DFT results

Crystal  System  Theory  Remark  Result
GeSe in non-crystalline form  reaction Ge-Ge + CH3OH → Ge-OCH3 + H-Ge of one molecule with one Ge-Ge bond, d(Ge–Ge) = 2.52 Å, bond selected for a low-lying TS and product, attacked Ge bonded to 3 Se + 1 Ge, leaving Ge bonded to 2 Se + 2 Ge, angles 96°, 102°, 140° to the bond  rev-vdW-DF2 on r2SCAN+rVV10 geometries  the same calculation in r2SCAN+rVV10 missed its lab check on reaction energies; a learned potential made the glass  ΔE_r with respect to the isolated gas molecule and the empty glass host (exothermic if < 0) 0.68 eV
otherwise H-covered Ge(111)  reaction Cl* + H* → HCl(g) (recombinative desorption) at two neighbouring top atoms (Ge-Cl and Sn-H), 1.25 nm² cell  HSE06-D3(BJ)//r2SCAN+rVV10  not checked against measurements  reaction energy ΔE_r to the isolated products 2.01 eV
surface reaction CH2C(C)NH2_ads → CHC(C)NH2_ads + H_ads on CoSi2(110), Co/Si termination  -  r2SCAN+rVV10//rev-vdW-DF2  not checked against measurements  reaction energy at infinite separation of the adsorbed species 0.13 eV
the reaction SiBr2Cl* → SiBrCl* + Br* on Si/Ti-terminated C54-TiSi2(131) (axes a < b < c)  -  rev-vdW-DF2  not checked against measurements  reaction energy at infinite separation of the adsorbed species -1.16 eV
amorphous Al3O3N  reaction Al-O + H2 → Al-H + H-O of one molecule with one Al-O bond, at one 1.79 Å bond picked as typical, with the attacked Al bonded to 2 O and 2 N, and the leaving O to 3 Al at angles of 119° and 139° to the bond  PBE0-D3(BJ) on r2SCAN+rVV10 geometries  the same calculation in r2SCAN+rVV10 missed its lab check on reaction energies; a learned potential made the glass; other bonds change too; the search is unsure in glasses with a metal; the attacked bond doesn't fully break  ΔE_r with respect to the isolated gas molecule and the empty glass host (exothermic if < 0) 2.01 eV
Al(CH2CHCH2)(C2H5)2(ads) → Al(C2H5)2(ads) + CH2CHCH2(ads) on Ni2Al3(10-11) with Al termination  -  RPBE//rev-vdW-DF2  this method puts whole depositions too far uphill  reaction energy at infinite separation of the adsorbed species -0.57 eV
CHC(O)CO(ads) → CHC(C)O(ads) + O(ads) on the Ir(100) surface  -  RPBE//rev-vdW-DF2  not checked against measurements  reaction energy at infinite separation of the adsorbed species 0.00 eV
the reaction CO2* → CO* + O* on Rh(211) precovered with 9.4 CO per nm²  1.07 nm² cell  r2SCAN+rVV10//rev-vdW-DF2  not checked against measurements; the slab's lower magnetic state isn't used  reaction energy at infinite separation of the adsorbed species 0.16 eV
hydrogen-terminated Si(110) surface  reaction H* + H* → H2(g) (recombinative desorption) at two top atoms that face each other across a trough (Si-H and Ge-H), surface supercell of 1.25 nm²  HSE06-D3(BJ)//r2SCAN+rVV10  not checked against measurements  reaction energy ΔE_r to the isolated products 2.06 eV; reaction energy ΔE before by-product desorption, products adsorbed 2.01 eV; product desorption energy 0.05 eV
fluorinated rutile GeO2(110) with 5.6 terminal and 5.6 bridging F per nm²  etch step *GeF2 + *O + HF(g) + H2O(g) → *GeF2-F + *O-H + H2O(g) (HF splitting its H-F bond over GeF2 and O, with H2O as the proton's relay), r(Ge–O) 1.84, 1.84, 1.86 and 1.86 Å, r(Ge–F) 1.92 and 1.92 Å in the initial state, 1.07 nm² cell  r2SCAN+rVV10  not checked against measurements; other bonds change too; sensitive to the slab's thickness  overall reaction energy (isolated reactants to isolated products) 1.29 eV
amorphous Si3N4 with 4.3 F and 4.3 NH per nm²  etch step (*N)3SiF + Cl(g) → (*N)2SiClF + *N• (Cl• breaking the Si-N back bond, from the Si side), at a site with one Si that starts bonded to F at 1.58, N at 1.73, N at 1.77 and N at 1.80 Å, whose 1.80 Å bond breaks, 1.16 nm² cell  r2SCAN+rVV10  not checked against measurements; its edge-sharing tetrahedra may be unusually reactive; one patch of a glass that a learned potential made; one site of one small amorphous model; the surface is metastable, as it has a lower form; without the halogen atom's spin-orbit coupling  ΔE_rxn from isolated reactants to product -1.41 eV
reaction SiH2I2* → SiH2I* + I* on Si-terminated tetragonal MoSi2(112) precovered with 3.6 (Cp) per nm²  A = 1.65 nm²  optB88-vdW//rev-vdW-DF2  not checked against measurements; the layer rearranges into a higher form than its reference, and a lower one may exist; the search may have missed a lower arrangement of the layer  reaction energy at infinite separation of the adsorbed species 0.00 eV
amorphous La2Si2O7  reaction Si-O + NH3 → Si-NH2 + H-O of one molecule with one Si-O bond, at one 1.62 Å bond picked for a low transition state, with the attacked Si bonded to 4 O, and the leaving O to 1 Si and 2 La at angles of 85° and 125° to the bond  PBE0-D3(BJ) on r2SCAN+rVV10 geometries  the same calculation in r2SCAN+rVV10 missed its lab check on reaction energies; a learned potential made the glass; other bonds change too; the search is unsure in glasses with a metal  ΔE_r with respect to the isolated gas molecule and the empty glass host (exothermic if < 0) -0.02 eV
surface reaction AlH(CH3)2(ads) → Al(CH3)2(ads) + H(ads) on Al/Co-terminated CoAl(110) initially covered with CH2CHCH2 at 3.3 per nm²  A = 0.91 nm²  r2SCAN+rVV10//rev-vdW-DF2  this method puts whole depositions too far uphill; the slab's lower magnetic state isn't used  reaction energy at infinite separation of the adsorbed species -0.20 eV
hydroxylated m-ZrO2(-111) slab carrying 4.5 bridging OH groups per square nanometre  reaction O-H* + AlEt3 → O-AlEt2* + C2H6 (first ligand exchange), simulation cell of area 1.33 nm²  HSE06-D3(BJ)//r2SCAN+rVV10  not checked against measurements  overall reaction energy ΔE (isolated reactants → isolated products) -3.61 eV; reaction energy from isolated reactants to adsorbed products (before desorption) -3.89 eV; gaseous product desorption energy 0.28 eV
Si32C16O48H32 model of organosilicate glass (SiCOH) in which one bridge in four is CH2  reaction Si-O + H2S → Si-SH + H-O of one molecule with one Si-O bond, average of 3 typical bonds  r2SCAN+rVV10  this method missed its lab check on reaction energies; the glass is a bond-switching model; at some sites the attacked bond doesn't fully break  ΔE_r with respect to the isolated gas molecule and the empty glass host (exothermic if < 0) 1.69 eV
step Ni(CH3)Cl* + H* → NiCl* + CH4* on NiAl(100) with Al termination  -  r2SCAN+rVV10//rev-vdW-DF2  this method puts whole depositions too far uphill  reaction energy at infinite separation of the adsorbed species 0.72 eV
amorphous SiC:H with a hydrogen content of 42 at.% (simulation cell Si40C44H60)  reaction Si-CH3 + HBr → Si-Br + CH4 of one molecule with one Si-CH3 bond, average of 3 typical bonds  r2SCAN on r2SCAN+rVV10 geometries  the same calculation in r2SCAN+rVV10 missed its lab check on reaction energies; the glass is a bond-switching model  reaction energy ΔE (from the isolated molecule and bare glass, byproduct released as gas, negative if favorable) -1.19 eV
CH2OH* → CH2* + OH* step on Al-terminated D0₂₃ ZrAl3(110)  -  r2SCAN+rVV10//rev-vdW-DF2  not checked against measurements  reaction energy at infinite separation of the adsorbed species -1.97 eV
amorphous SiO2 with 4.1 OH/nm²  reaction O-H* + O-SiHMe2* → (O)2SiMe2* + H2 (later ligand exchange; following O-H* + SiH2Me2 → O-SiHMe2* + H2; the grafted Si is bonded to one O of the surface), surface supercell of 1.45 nm²  rev-vdW-DF2//r2SCAN+rVV10  not checked against measurements; one patch of a glass that a learned potential made  reaction energy ΔE_r to the isolated products -0.56 eV; reaction energy ΔE before by-product desorption, products adsorbed -0.62 eV; product desorption energy 0.06 eV
bare TiN(100) surface  etch step *NH2 + *NH → *N + NH3(g) (NH3 forming from NH2 and a neighbouring NH; once the site has reacted with 3 HBr), cell area 1.16 nm²  r2SCAN+rVV10  not checked against measurements; its electronic state is in doubt; the initial surface may have a lower form; the reference surface relaxed to a lower form  E_rxn to the adsorbed product state -1.08 eV
bare InAs(110) surface  etch step (*As)(*AsH)(*F)InF2 → the surface without it + InF3(g) (InF3 leaving; once the site has reacted with 3 HF), cell area 1.57 nm²  r2SCAN+rVV10  not checked against measurements  overall reaction energy to the desorbed products 2.60 eV; E_des of the gaseous product 2.33 eV
the reaction cyclo[CCH(O)CHCHCH]* → cyclo[CCHCHCHCH]* + O* on Cu(111)  -  rev-vdW-DF2  not checked against measurements  reaction energy at infinite separation of the adsorbed species -0.20 eV
formation of Mo(NH)(CO)3* and CO* from Mo(NH)(CO)4* on the Mo/N-terminated (001) facet of β-phase Mo2N  -  r2SCAN+rVV10//rev-vdW-DF2  this method puts whole depositions too far uphill  reaction energy at infinite separation of the adsorbed species -0.43 eV
surface reaction NH3_ads → NH2_ads + H_ads on RuAl(110), Al/Ru termination  -  optB88-vdW//rev-vdW-DF2  not checked against measurements  reaction energy at infinite separation of the adsorbed species -0.17 eV
amorphous TeO2  reaction Te-O + NH3 → Te-NH2 + H-O of one molecule with one Te-O bond, at one 1.99 Å bond picked as typical, with the attacked Te bonded to 4 O, and the leaving O to 2 Te at an angle of 126° to the bond  r2SCAN on r2SCAN+rVV10 geometries  the same calculation in r2SCAN+rVV10 missed its lab check on reaction energies; a learned potential made the glass; other bonds change too  ΔE_r with respect to the isolated gas molecule and the empty glass host (exothermic if < 0) 1.17 eV
bond scission in adsorbed CH3CHCH yielding CH2CHCH* + H* on the Ni/Si termination of NiSi(010) (Miller indices for b < a < c)  -  RPBE//rev-vdW-DF2  not checked against measurements  reaction energy at infinite separation of the adsorbed species 0.03 eV
surface reaction cyclo[CH(SiI)CHCHCHCH](ads) → Cp(ads) + SiI(ads) on Si-terminated HfSi(210) (b < c < a setting)  -  RPBE//rev-vdW-DF2  not checked against measurements  reaction energy at infinite separation of the adsorbed species -0.29 eV
HCOOH* → CHOH* + O* on Ru(0001) precovered with 9.8 O/nm²  A = 1.02 nm²  r2SCAN+rVV10//rev-vdW-DF2  not checked against measurements  reaction energy at infinite separation of the adsorbed species 0.68 eV
Nb2O5 in non-crystalline form  reaction Nb-O + NH3 → Nb-NH2 + H-O of one molecule with one Nb-O bond, attack on the Nb of an NbO5 unit at one 3.39 Å bond chosen for a low saddle point, leaving O shared by 2 Nb at 113° and 134° to that bond  PBE0-D3(BJ) on r2SCAN+rVV10 geometries  the same calculation in r2SCAN+rVV10 missed its lab check on reaction energies; a learned potential made the glass; other bonds change too; the search is unsure in glasses with a metal; the attacked bond doesn't fully break; counted from a lower form of the glass  ΔE_r with respect to the isolated gas molecule and the empty glass host (exothermic if < 0) -0.44 eV
reaction HF* → F* + H* on Si-terminated PtSi(011) (axes b < a < c) precovered with 5.7 F per nm²  A = 1.58 nm²  RPBE//rev-vdW-DF2  not checked against measurements; the surface itself rearranges; the layer rearranges into a lower form than its reference; an adsorbed state may be short-lived  reaction energy at infinite separation of the adsorbed species -0.30 eV
InGaZnO4 in non-crystalline form  reaction Zn-O + CH3OH → Zn-OCH3 + H-O of one molecule with one Zn-O bond, one typical scissile bond of 2.01 Å, first coordination shell of the attacked Zn: 4 O, of the leaving O: 2 Zn, 2 In at 107°, 118° and 127° from the bond  rev-vdW-DF2 on r2SCAN+rVV10 geometries  the same calculation in r2SCAN+rVV10 missed its lab check on reaction energies; a learned potential made the glass; other bonds change too; the search is unsure in glasses with a metal; the molecule falls apart with no barrier; includes a lasting rearrangement of the glass  ΔE_r with respect to the isolated gas molecule and the empty glass host (exothermic if < 0) 2.30 eV